## SiGe [R3m], +2.4% biaxial strain in the (0001) plane
PET-MAD-S 1.6 (machine-learned potential) results
strain energy: 13.01 meV/atom
⟨σ∥⟩ (tension positive): 3.925 GPa

## AsCu₃S₄ [Pmn2₁], +1.5% biaxial strain in the (001) plane
vdW-DF2 results
strain energy: 3.373 meV/atom
⟨σ∥⟩ (tension positive): 1.708 GPa

## Ag₅CuSn₆ [P3̄m1], -1.5% biaxial strain in the (0001) plane, other dimensions held
CHGNet 0.3.0 (machine-learned potential) results
strain energy: 4.100 meV/atom
⟨σ∥⟩ (tension positive): -1.859 GPa

## Pt3Pd5 [Cmm2], +1% biaxial strain in the (001) plane
MACE-MPA-0 (machine-learned potential) results
strain energy: 2.857 meV/atom
⟨σ∥⟩ (tension positive): 2.944 GPa